Calculated properties

Calculations on a freestanding ZrO₂ membrane with (001) faces and 6 cation layers, derived from the antipolar orthorhombic Pbca polymorph (indexed on a 10.1 × 5.3 × 5.1 Å cell, bare, doped with 1 Al for Zr and 1 interstitial H per 53 Å² cell, dopants in the middle layers) with PBEsol on r2SCAN+rVV10 geometries (remark: not checked against measurements; includes a lasting rearrangement of the host; includes a rearrangement of a face) yield a dissolution energy of aluminium from α-alumina and H₂O, with monoclinic ZrO₂ as by-product of 0.826 eV per Al and an absolute change in vacuum-level offset upon doping of 0.98 eV.
With r2SCAN on r2SCAN+rVV10 geometries, we obtain for a free-standing (-111) film of 6 cation layers cut from monoclinic (P21/c) HfO2 (with 2 H2O taken up on each face, doped with 2 Al for Hf and 1 O vacancy per 44 Å² cell, dopants in the outermost cation layer) (remark: not checked against measurements; includes a lasting rearrangement of the host) a ΔE_sol vs. corundum and monoclinic HfO₂ of 0.381 eV per Al.